| compound | system | theory | remark | result |
|---|---|---|---|---|
| ZrO2/SiO2 on Si(001) | model's 9 O atoms bonded to two Zr and one Si in the amorphous ZrO2 in a stack | PBEsol on HSE06 geometries | atoms' shifts narrowly missed their lab check; one small model of the interface; includes this model's interface dipole | mean initial-state O 1s binding-energy shift (relative to the mean line inside the amorphous SiO2 on the channel's upper face) 0.10 eV; lowest initial-state O 1s binding-energy shift (relative to the mean line inside the amorphous SiO2 on the channel's upper face) -0.29 eV; highest initial-state O 1s binding-energy shift (relative to the mean line inside the amorphous SiO2 on the channel's upper face) 0.33 eV |
| a-InGaZnO4 model prepared by cooling at 3 K/ps | 14 O atoms (those within 4 Å of the defect) at an O vacancy holding one H (charge -1; as H on metal; the missing O was bonded to 1 In and 2 Ga; nearest metals Ga at 1.6 Å, In at 1.6 Å, Ga at 2.2 Å, In at 3.1 Å and Ga at 3.6 Å) | r2SCAN | not checked against measurements; a learned potential made the glass; metals trap two of the electrons, and in HSE06 such forms are almost never as stable as charge +1; without the cell's charged background, about 0.2 eV higher per unit of positive charge | mean initial-state O 1s binding-energy shift (relative to the same atoms without the defect) -0.20 eV |
| amorphous indium-gallium oxide (3:1 In:Ga) | 13 non-hydroxyl O atoms (those within 4 Å of the defect) at interstitial H (charge +1; as a hydroxyl; nearest metals Ga at 2.5 Å, In at 2.7 Å, Ga at 2.9 Å, Ga at 3.2 Å and In at 3.2 Å) | r2SCAN | not checked against measurements; a learned potential made the glass; without the cell's charged background, about 0.2 eV higher per unit of positive charge | mean initial-state O 1s binding-energy shift (relative to the same atoms without the defect) 0.17 eV |
| amorphous In-Ga-Zn oxide (In:Ga:Zn = 10:1:1) | 105 O atoms, defect-free, quenched sample 1 | r2SCAN | not checked against measurements; a learned potential made the glass | mean initial-state O 1s binding-energy shift (of the 36 bonded to 4 In, relative to the mean of all) 0.03 eV |
| amorphous In-Ga-Zn oxide (In:Ga:Zn = 1:1:4) | 13 non-hydroxyl O atoms (those within 4 Å of the defect) at interstitial H (charge +1; as a hydroxyl; nearest metals Zn at 2.3 Å, Ga at 2.5 Å, Zn at 2.5 Å, In at 2.6 Å and Zn at 2.9 Å) | r2SCAN | not checked against measurements; a learned potential made the glass; includes a lasting rearrangement of the glass; without the cell's charged background, about 0.2 eV higher per unit of positive charge | mean initial-state O 1s binding-energy shift (relative to the same atoms without the defect) 0.16 eV |
| a-In–Ga–Zn–O with cation ratio In:Ga:Zn = 1:2:1 | 11 non-hydroxyl O atoms (those within 4 Å of the defect) at interstitial H (charge -1; as a hydroxyl; nearest metals Ga at 2.5 Å, Ga at 2.6 Å, Ga at 2.6 Å, In at 2.7 Å and Ga at 3.4 Å) | r2SCAN | not checked against measurements; a learned potential made the glass; metals trap two of the electrons, and in HSE06 such forms are almost never as stable as charge +1; includes a lasting rearrangement of the glass; without the cell's charged background, about 0.2 eV higher per unit of positive charge | mean initial-state O 1s binding-energy shift (relative to the same atoms without the defect) 0.24 eV |
| amorphous In2O3 | 10 non-hydroxyl O atoms (those within 4 Å of the defect) at interstitial H (charge +1; as a hydroxyl; nearest metals In at 2.5 Å, In at 2.6 Å, In at 2.9 Å, In at 3.1 Å and In at 3.3 Å) | r2SCAN | not checked against measurements; a learned potential made the glass; the structure isn't a minimum in HSE06; without the cell's charged background, about 0.2 eV higher per unit of positive charge | mean initial-state O 1s binding-energy shift (relative to the same atoms without the defect) 0.16 eV |
| amorphous indium-zinc oxide (2:1 In:Zn) | 10 O atoms (those within 4 Å of the defect) at an O vacancy (charge +2; the missing O was bonded to 3 In and 1 Zn; nearest metals In at 2.1 Å, In at 2.2 Å, Zn at 2.3 Å, In at 2.7 Å and Zn at 3.2 Å) | r2SCAN | not checked against measurements; a learned potential made the glass; includes a lasting rearrangement of the glass; without the cell's charged background, about 0.2 eV higher per unit of positive charge | mean initial-state O 1s binding-energy shift (relative to the same atoms without the defect) 0.20 eV |
| amorphous indium-zinc oxide (1:5 In:Zn) | 12 non-hydroxyl O atoms (those within 4 Å of the defect) at interstitial H (charge -1; as a hydroxyl; nearest metals Zn at 2.3 Å, Zn at 2.3 Å, Zn at 2.6 Å, Zn at 2.7 Å and Zn at 2.9 Å) | r2SCAN | not checked against measurements; a learned potential made the glass; it may ionize in a larger cell; metals trap two of the electrons, and in HSE06 such forms are almost never as stable as charge +1; without the cell's charged background, about 0.2 eV higher per unit of positive charge | mean initial-state O 1s binding-energy shift (relative to the same atoms without the defect) -0.06 eV |
| amorphous In-Ga-Zn oxide (In:Ga:Zn = 1:3:6) | 11 non-hydroxyl O atoms (those within 4 Å of the defect) at interstitial H (charge +1; as a hydroxyl; nearest metals Zn at 2.5 Å, Zn at 2.5 Å, Zn at 2.5 Å, In at 2.6 Å and Zn at 3.1 Å) | r2SCAN | not checked against measurements; a learned potential made the glass; without the cell's charged background, about 0.2 eV higher per unit of positive charge | mean initial-state O 1s binding-energy shift (relative to the same atoms without the defect) 0.10 eV |
| a-In–Ga–Zn–O with cation ratio In:Ga:Zn = 4:2:3 | 12 non-hydroxyl O atoms (those within 4 Å of the defect) at interstitial H (charge +1; as a hydroxyl; nearest metals Ga at 2.3 Å, Zn at 2.4 Å, Ga at 2.8 Å, In at 3.1 Å and Zn at 3.2 Å) | r2SCAN | not checked against measurements; a learned potential made the glass; without the cell's charged background, about 0.2 eV higher per unit of positive charge | mean initial-state O 1s binding-energy shift (relative to the same atoms without the defect) 0.02 eV |
| amorphous SiO2 on amorphous InGaZnO4 | model's 5 O atoms bonded to one Ga, one In and one Si in the amorphous SiO2 in a stack | PBEsol on HSE06 geometries | atoms' shifts narrowly missed their lab check; one small model of the interface; includes this model's interface dipole | mean initial-state O 1s binding-energy shift (relative to the mean line inside the amorphous InGaZnO4) 0.10 eV; lowest initial-state O 1s binding-energy shift (relative to the mean line inside the amorphous InGaZnO4) -0.30 eV; highest initial-state O 1s binding-energy shift (relative to the mean line inside the amorphous InGaZnO4) 0.56 eV |
| amorphous In-Ga-Zn oxide (In:Ga:Zn = 5:1:6) | 17 O atoms (those within 4 Å of the defect) at an O vacancy holding one H (charge -1; as H on metal; the missing O was bonded to 2 In and 2 Zn; nearest metals In at 1.6 Å, In at 1.9 Å, In at 2.5 Å, Zn at 2.5 Å and Zn at 2.8 Å) | r2SCAN | not checked against measurements; a learned potential made the glass; it may ionize in a larger cell; metals trap two of the electrons, and in HSE06 such forms are almost never as stable as charge +1; includes a lasting rearrangement of the glass; without the cell's charged background, about 0.2 eV higher per unit of positive charge | mean initial-state O 1s binding-energy shift (relative to the same atoms without the defect) -0.02 eV |
| amorphous Al2O3 film on a monolayer of WSe2 | model's 9 O atoms bonded to two Al in the amorphous Al2O3 in a stack | PBEsol on HSE06+D3(BJ) geometries | atoms' shifts narrowly missed their lab check; one small model of the interface | mean initial-state O 1s binding-energy shift (relative to the mean line inside the amorphous Al2O3) -1.03 eV; lowest initial-state O 1s binding-energy shift (relative to the mean line inside the amorphous Al2O3) -1.56 eV; highest initial-state O 1s binding-energy shift (relative to the mean line inside the amorphous Al2O3) -0.24 eV |
| HfO2/SiO2 on Si(001) | model's 3 O atoms bonded to two Hf and one Si in the amorphous SiO2 on the channel's lower face in a stack | PBEsol on HSE06 geometries | atoms' shifts narrowly missed their lab check; one small model of the interface; includes this model's interface dipole | mean initial-state O 1s binding-energy shift (relative to the mean line inside the amorphous SiO2 on the channel's upper face) 0.25 eV; lowest initial-state O 1s binding-energy shift (relative to the mean line inside the amorphous SiO2 on the channel's upper face) 0.10 eV; highest initial-state O 1s binding-energy shift (relative to the mean line inside the amorphous SiO2 on the channel's upper face) 0.43 eV |
| a-In–Ga–Zn–O with cation ratio In:Ga:Zn = 3:2:1 | 10 O atoms (those within 4 Å of the defect) at an O vacancy (charge 0; the missing O was bonded to 2 In and 1 Zn; nearest metals In at 1.6 Å, In at 2.3 Å, Ga at 2.8 Å, Zn at 2.9 Å and Ga at 3.4 Å) | r2SCAN | not checked against measurements; a learned potential made the glass | mean initial-state O 1s binding-energy shift (relative to the same atoms without the defect) 0.12 eV |
| amorphous indium-zinc oxide (1:2 In:Zn) | 13 O atoms (those within 4 Å of the defect) at interstitial H (charge -1; as H on metal; nearest metals In at 1.9 Å, In at 1.9 Å, In at 3.1 Å, Zn at 3.1 Å and Zn at 3.2 Å) | r2SCAN | not checked against measurements; a learned potential made the glass; usually not the lowest form at this charge; without the cell's charged background, about 0.2 eV higher per unit of positive charge | mean initial-state O 1s binding-energy shift (relative to the same atoms without the defect) -0.10 eV |
| a-In–Ga–Zn–O with cation ratio In:Ga:Zn = 1:3:2 | 16 O atoms (those within 4 Å of the defect) at an O vacancy holding two H (charge 0; as two H on metals; the missing O was bonded to 2 In and 1 Ga; nearest metals In at 1.8 Å, Ga at 1.8 Å, In at 2.3 Å, Ga at 3.1 Å and Ga at 3.2 Å) | r2SCAN | not checked against measurements; a learned potential made the glass | mean initial-state O 1s binding-energy shift (relative to the same atoms without the defect) 0.07 eV |
| Al2O3/SiO2 bilayer on (001) silicon | model's 2 O atoms bonded to two Si in the amorphous Al2O3 in a stack | PBEsol on HSE06 geometries | atoms' shifts narrowly missed their lab check; one small model of the interface; includes this model's interface dipole | mean initial-state O 1s binding-energy shift (relative to the mean line inside the amorphous SiO2 on the channel's upper face) 0.39 eV; lowest initial-state O 1s binding-energy shift (relative to the mean line inside the amorphous SiO2 on the channel's upper face) 0.38 eV; highest initial-state O 1s binding-energy shift (relative to the mean line inside the amorphous SiO2 on the channel's upper face) 0.41 eV |
| amorphous HfO2 on amorphous In3GaZn2O8 | model's 20 O atoms bonded to four Hf in the amorphous HfO2 in a stack | PBEsol on HSE06 geometries | atoms' shifts narrowly missed their lab check; one small model of the interface; includes this model's interface dipole | mean initial-state O 1s binding-energy shift (relative to the mean line inside the amorphous In3GaZn2O8) -0.14 eV; lowest initial-state O 1s binding-energy shift (relative to the mean line inside the amorphous In3GaZn2O8) -0.58 eV; highest initial-state O 1s binding-energy shift (relative to the mean line inside the amorphous In3GaZn2O8) 0.32 eV |
| amorphous indium-zinc oxide (1:3 In:Zn) | 13 O atoms (those within 4 Å of the defect) at an O vacancy holding one H (charge -1; as H on metal; the missing O was bonded to 1 In and 3 Zn; nearest metals Zn at 2.0 Å, Zn at 2.1 Å, Zn at 2.4 Å, In at 2.5 Å and Zn at 3.1 Å) | r2SCAN | not checked against measurements; a learned potential made the glass; it may ionize in a larger cell; metals trap two of the electrons, and in HSE06 such forms are almost never as stable as charge +1; includes a lasting rearrangement of the glass; without the cell's charged background, about 0.2 eV higher per unit of positive charge | mean initial-state O 1s binding-energy shift (relative to the same atoms without the defect) 0.09 eV |
| amorphous indium-zinc oxide (1:1 In:Zn) | 90 O atoms, melt-quench model no. 2, without defects | r2SCAN | not checked against measurements; a learned potential made the glass | mean initial-state O 1s binding-energy shift (of the 20 bonded to 1 In and 3 Zn, relative to the mean of all) 0.02 eV |
| orthorhombic Hf0.5Zr0.5O2 between TiN(111) electrodes with 5.6 more O per nm² | model's 2 O atoms bonded to two Ti and two Zr in the orthorhombic Hf0.5Zr0.5O2 in a stack | PBEsol on r²SCAN geometries | atoms' shifts narrowly missed their lab check; one small model of the interface; the oxide has a head-to-head domain wall; the shift's zero is unsure by a few tenths of an eV | mean initial-state O 1s binding-energy shift (relative to the mean line 3 to 5.5 Å from the metal in the orthorhombic Hf0.5Zr0.5O2) -0.59 eV; lowest initial-state O 1s binding-energy shift (relative to the mean line 3 to 5.5 Å from the metal in the orthorhombic Hf0.5Zr0.5O2) -0.68 eV; highest initial-state O 1s binding-energy shift (relative to the mean line 3 to 5.5 Å from the metal in the orthorhombic Hf0.5Zr0.5O2) -0.50 eV |
| a-In–Ga–Zn–O with cation ratio In:Ga:Zn = 1:1:2 | 23 O atoms (those within 4 Å of the defect) at an O vacancy holding one H (charge -1; as H on metal; the missing O was bonded to 2 In and 2 Zn; nearest metals In at 1.7 Å, Zn at 1.9 Å, Zn at 2.0 Å, Zn at 2.6 Å and Zn at 3.3 Å) | r2SCAN | not checked against measurements; a learned potential made the glass; it may ionize in a larger cell; metals trap two of the electrons, and in HSE06 such forms are almost never as stable as charge +1; includes a lasting rearrangement of the glass; without the cell's charged background, about 0.2 eV higher per unit of positive charge | mean initial-state O 1s binding-energy shift (relative to the same atoms without the defect) -0.02 eV |